Simulation summary

Crystal; System; Functional; Remark; Result
Ga–As bond cleavage in Ga(OH)₂(H₂O)-AsH₂ (a cluster model of GaAs) by HCl in aqueous solution; 3 additional explicit water molecules, 1 M preassociated etchant, direct pathway without adduct formation; ωB97M-V/SMD//B3LYP-D4; "this method missed its lab check; includes the metal's uptake of water; the metal may hold too few waters"; "electronic energy of the reactant complex relative to the separated reactants -102.3 kJ/mol; electronic energy of the first transition state relative to the separated reactants (H transfer) -2.6 kJ/mol; electronic energy of the intermediate relative to the separated reactants (with the bond whole and no new group other than water on the metal) -50.9 kJ/mol; electronic energy of the second transition state relative to the separated reactants (Ga-Cl forms and Ga-As breaks) -50.3 kJ/mol; electronic energy of the product complex relative to the separated reactants -86.2 kJ/mol"
aqueous etching reaction in which HF acts with ethanoic acid to split the Si–N bond of Si(OH)₃-N(SiH₃)₂ (a model cluster for Si3N4); 3 additional explicit water molecules, 1 M preassociated etchant, associative pathway; ωB97M-V/SMD//B3LYP-D4; this method missed its lab check; "electronic energy of the reactant complex relative to the separated reactants -53.0 kJ/mol; electronic energy of the first transition state relative to the separated reactants (Si-F forms) -19.5 kJ/mol; electronic energy of the first intermediate relative to the separated reactants (adduct) -46.0 kJ/mol; electronic energy of the second transition state relative to the separated reactants (2 H transfers) -12.1 kJ/mol; electronic energy of the second intermediate relative to the separated reactants (adduct) -63.8 kJ/mol; electronic energy of the third transition state relative to the separated reactants (Si-N breaks) -52.6 kJ/mol"
reaction in which H₂O₂ in water oxidizes the silicon–germanium bond of the SiGe model cluster SiH₂(OH)-Ge(GeH₃)₃; reactants plus 3 explicit H2O, etchant conc. 1 M, multistep oxidative route; ωB97M-V/SMD//B3LYP-D4; this method missed its lab check; "electronic energy of the reactant complex relative to the separated reactants -41.6 kJ/mol; electronic energy of the first transition state relative to the separated reactants (Si-O forms and 2 H transfers) 11.5 kJ/mol; electronic energy of the first intermediate relative to the separated reactants (adduct) 8.5 kJ/mol; electronic energy of the second transition state relative to the separated reactants (2 H transfers) 8.6 kJ/mol; electronic energy of the second intermediate relative to the separated reactants (adduct) -27.4 kJ/mol; electronic energy of the third transition state relative to the separated reactants (Ge-O forms, Si-Ge breaks, O-O breaks and H transfer) 24.7 kJ/mol"
hydrolysis of the Si–N bond in the silicon nitride cluster model Si(OH)₂F-NHSiH₃ by water in aqueous solution; pure water, 3 explicit water molecules added, via the associative pathway; ωB97M-V/SMD//B3LYP-D4; this method missed its lab check; "electronic energy of the reactant complex relative to the separated reactants -43.5 kJ/mol; electronic energy of the first transition state relative to the separated reactants (Si-O forms) -21.2 kJ/mol; electronic energy of the first intermediate relative to the separated reactants (adduct) -27.6 kJ/mol; electronic energy of the second transition state relative to the separated reactants (H transfer) -14.5 kJ/mol; electronic energy of the second intermediate relative to the separated reactants (adduct) -13.9 kJ/mol; electronic energy of the third transition state relative to the separated reactants (H transfer) -1.3 kJ/mol"
reaction of Si(NH₂)₃–NHBH₂ (model compound for SiBN) with HF and the H₃O⁺ ion that cleaves the Si–N linkage in water; 3 additional explicit water molecules, 1 M preassociated etchant, associative pathway; ωB97M-V/SMD//B3LYP-D4; this method missed its lab check; "electronic energy of the reactant complex relative to the separated reactants -98.6 kJ/mol; electronic energy of the first transition state relative to the separated reactants (Si-O forms) -91.9 kJ/mol; electronic energy of the first intermediate relative to the separated reactants (adduct) -130.8 kJ/mol; electronic energy of the second transition state relative to the separated reactants (H transfer) -126.5 kJ/mol; electronic energy of the second intermediate relative to the separated reactants (adduct) -176.7 kJ/mol; electronic energy of the third transition state relative to the separated reactants (2 H transfers) -158.9 kJ/mol"
aqueous oxidation of the Si-Si bond of SiH(OH)-SiH2 in the ring SiH(OH)(SiH2)4 (a cluster model of amorphous silicon) by HO2⁻; reactants plus 3 explicit H2O, etchant conc. 1 M, multistep oxidative route; ωB97M-V/SMD//B3LYP-D4; this method missed its lab check; "electronic energy of the reactant complex relative to the separated reactants -74.2 kJ/mol; electronic energy of the first transition state relative to the separated reactants (Si-O forms) -56.9 kJ/mol; electronic energy of the intermediate relative to the separated reactants (adduct) -74.6 kJ/mol; electronic energy of the second transition state relative to the separated reactants (Si-O forms, Si-Si breaks, O-O breaks and H transfer) -59.7 kJ/mol; electronic energy of the product complex relative to the separated reactants -603.8 kJ/mol"
aqueous cleavage of the Sn-O bond of Sn(OH)3-OZn(OH)(H2O)2 (a cluster model of an oxide of In, Ga, Zn or Sn, such as IGZO or ITO) by acid hydrolysis with H3O⁺; 3 additional explicit water molecules, 1 M etchant, hydrolysis; ωB97M-V/SMD//B3LYP-D4; "this method missed its lab check; includes the metal's uptake of water; the metal may hold too few waters; forms with a further bridge, which can be much lower, were left out"; "electronic energy of the reactant complex relative to the separated reactants -194.7 kJ/mol; electronic energy of the transition state relative to the separated reactants (Sn-O breaks) -118.9 kJ/mol; electronic energy of the product complex relative to the separated reactants -169.6 kJ/mol"
aqueous-phase hydrolysis of the Si-O linkage by H₃O⁺ in the Si(OH)₃-OSi(OH)₃ cluster representing SiO₂; 3 additional explicit water molecules, 1 M etchant, associative mechanism; ωB97M-V/SMD//B3LYP-D4; "this method missed its lab check; probably too high, as the hydronium must stay beside the bond"; "electronic energy of the reactant complex relative to the separated reactants -54.4 kJ/mol; electronic energy of the first transition state relative to the separated reactants (Si-O forms and H transfer) 16.3 kJ/mol; electronic energy of the intermediate relative to the separated reactants (adduct) 12.1 kJ/mol; electronic energy of the second transition state relative to the separated reactants (Si-O breaks and H transfer) 20.3 kJ/mol; electronic energy of the product complex relative to the separated reactants -37.0 kJ/mol"
OH⁻ attack on GeH(SiH₃)(OH)–H (molecular model of SiGe) in water with rupture of the Ge–H bond; 3 additional explicit water molecules, 1 M etchant, associative mechanism; ωB97M-V/SMD//B3LYP-D4; this method missed its lab check; "electronic energy of the reactant complex relative to the separated reactants -44.4 kJ/mol; electronic energy of the first transition state relative to the separated reactants (Ge-O forms and H transfer) -19.2 kJ/mol; electronic energy of the first intermediate relative to the separated reactants (adduct) -39.6 kJ/mol; electronic energy of the second intermediate relative to the separated reactants (with the bond broken and a new group on the center) 25.0 kJ/mol; electronic energy of the third transition state relative to the separated reactants (H transfer) 37.6 kJ/mol; electronic energy of the product complex relative to the separated reactants -40.1 kJ/mol"
aqueous cleavage of the Si-N bond of SiF3-N(SiH3)2 (a cluster model of silicon nitride) by NH2OH (by its O); 3 additional explicit water molecules, 1 M etchant, associative mechanism; ωB97M-V/SMD//B3LYP-D4; this method missed its lab check; "electronic energy of the reactant complex relative to the separated reactants -31.8 kJ/mol; electronic energy of the first transition state relative to the separated reactants (Si-O forms and H transfer) -19.6 kJ/mol; electronic energy of the first intermediate relative to the separated reactants (adduct) -97.7 kJ/mol; electronic energy of the second transition state relative to the separated reactants (2 H transfers) -27.6 kJ/mol; electronic energy of the second intermediate relative to the separated reactants (adduct) -59.4 kJ/mol; electronic energy of the third transition state relative to the separated reactants (Si-O forms) -46.6 kJ/mol"
the aqueous cleavage of the Si-N bond of Si(NHSiH3)2F-NHSiH3 (a cluster model of silicon nitride) by water (helped by H2PO4⁻); 3 further explicit waters, etchant at 1 mol/L, associative path; ωB97M-V/SMD//B3LYP-D4; this method missed its lab check; "electronic energy of the reactant complex relative to the separated reactants -25.8 kJ/mol; electronic energy of the first transition state relative to the separated reactants (Si-O forms) -14.4 kJ/mol; electronic energy of the first intermediate relative to the separated reactants (adduct) -41.2 kJ/mol; electronic energy of the second transition state relative to the separated reactants (H transfer) -23.3 kJ/mol; electronic energy of the second intermediate relative to the separated reactants (adduct) -29.0 kJ/mol; electronic energy of the third transition state relative to the separated reactants (H transfer) -19.2 kJ/mol"
hydrolysis of the Si–H bond of the silicon cluster model SiH(SiH₃)₂-H in water; no further explicit waters, etchant at 1 mol/L, direct path with no adduct; ωB97M-V/SMD//B3LYP-D4; this method missed its lab check; "electronic energy of the reactant complex relative to the separated reactants -8.7 kJ/mol; electronic energy of the transition state relative to the separated reactants (Si-O forms, Si-H breaks and H transfer) 158.9 kJ/mol; electronic energy of the product complex relative to the separated reactants -35.0 kJ/mol"